bare TiN (100) substrate, surface Ti atom (bonded to 5 N, and to Si of the adsorbate; 0.1 Å below the adsorbate-free surface's top heavy atom) beside reacted SiHCl3 (split into Cl2HSi (on Ti) and Cl (on Ti)), 0.86 nm⁻² coverage by PBEsol ΔSCF on r2SCAN+rVV10 geometries (remark: its lab check passed, but had no case like this; its calibration, in a metal, may not carry over; other products may be lower) → binding energy Eb of the titanium 2p3/2 level with respect to the Fermi energy after calibration to one experimental line 454.72 eV
clean C54 TiSi₂(001) surface, surface Ti atom (bonded to H and 8 Si, and to Si of the adsorbate; level with the adsorbate-free surface's top heavy atom) beside reacted SiH2I2 (split into SiH2 (on Si and Ti) and 2 × I (on Ti)), 0.64 nm⁻² coverage by r2SCAN ΔSCF on r2SCAN+rVV10 geometries (remark: its lab check passed, but had no case like this; the thin slab distorts; the surface is metastable, as it has a lower form; its calibration, in a metal, may not carry over; other products may be lower) → binding energy Eb of the titanium 2p3/2 level with respect to the Fermi energy after calibration to one experimental line 453.86 eV
TiN(111)/HfO₂(001)/TiN(111) heterostructure with HfO₂ in the monoclinic phase, Ti atom (bonded to 6 N at 2.09 to 2.19 Å; 2.3 Å into the electrode from the electrode's outer plane) in a stack by r2SCAN ΔSCF (remark: atoms' shifts narrowly missed their lab check; one small model of the interface) → binding energy of the titanium 2p3/2 core level from the Fermi energy, calibrated using one experimental line 455.19 eV, XPS binding-energy shift of Ti 2p referenced to the average line in the electrode's interior -0.01 eV